Compound  Symmetry  Case  Method  Remark  Result
ordered Hf$_{0.5}$Zr$_{0.5}$RhAs  R3m  -  evGW0@r2SCAN  -  calculated minimum direct band gap 1.321 eV
Ca$_{6}$Se$_{3}$Te$_{2}$S  C2/m  -  r2SCAN  -  ρ 3.819 g/cc; average distance from each atom to its closest neighbor 2.967 angstrom; a 7.423 angstrom; unit-cell parameter b 12.85 angstrom; unit-cell parameter c 7.399 angstrom; interaxial angle β in the conventional cell 109.5 degrees
ordered Ru$_{2}$ZnSn$_{0.5}$Ge$_{0.5}$  P4/mmm  constrained to the Ru$_{4}$Zn$_{2}$GaGe lattice  r2SCAN  -  resistivity ρ at 300 K 12.7 uOhm cm
LaIrAs$_{2}$ (lanthanum iridium arsenide)  R$\bar{3}$m  -  r2SCAN  -  elastic stiffness c44 74.95 GPa; Voigt-Reuss-Hill Poisson ratio ν$_{VRH}$ 0.274; isotropic aggregate V$_{P}$ 4.655 km/s; v$_{t}$ (polycrystal) 2.597 km/s; Debye temperature from elastic constants 313.9 K
ZnCuAgGeS$_{4}$  I$\bar{4}$  -  PBEsol  -  elastic stiffness c13 67.08 GPa; elastic stiffness c33 102.8 GPa; elastic stiffness c44 38.24 GPa; Voigt-Reuss-Hill Poisson ratio ν$_{VRH}$ 0.342; isotropic aggregate V$_{P}$ 4.960 km/s; v$_{t}$ (polycrystal) 2.430 km/s
Cs-Rb-K-Bi compound CsRbKBi  F$\bar{4}$3m  -  PET-MAD-S 1.6+D3(BJ) (machine-learned potential)  without LO-TO splitting  highest optical phonon frequency at Γ 104 cm-1
ordered Mg$_{0.5}$Zn$_{0.5}$Se  Pmn2$_{1}$  -  r2SCAN  doubtful  harmonic average of the effective mass of holes over crystal directions 0.682 m0
tetragonal SrHfO3  I4/mcm  -0.75% biaxial strain in the (110) plane  PET-OMat-S (machine-learned potential)  -  cell volume per atom 13.7 A^3/atom
HfNiP (hafnium nickel phosphide)  P$\bar{6}$m2  (0001) biaxial strain, ε = -1.2%  HSE06  -  density of states N(E) averaged over approximately E$_{F}$ ± 0.2 eV 0.414 states/eV per atom; mean Fermi speed 5.465 10⁵ m/s; strain-induced change in total energy 6.115 meV per atom; average in-plane normal stress (+ tensile, − compressive) -5.739 GPa
In4GaP4Sb  Imm2  at 1.5 GPa  HSE06  without LO-TO splitting  highest optical phonon frequency at Γ 347 cm-1
NbPd  Pmma  -  r2SCAN  -  ρ 10.25 g/cc; average distance from each atom to its closest neighbor 2.792 angstrom; a 4.581 angstrom; unit-cell parameter b 2.795 angstrom; unit-cell parameter c 5.046 angstrom; average of the 12 shortest interatomic distances from the Pd site 2.833 angstrom
ordered Ba$_{0.25}$Sr$_{0.75}$O  Pm$\bar{3}$m  -  r2SCAN  -  a 5.272 angstrom; ρ 5.261 g/cc; average distance from each atom to its closest neighbor 2.636 angstrom; average distance from Sr to its 6 nearest neighbors 2.636 angstrom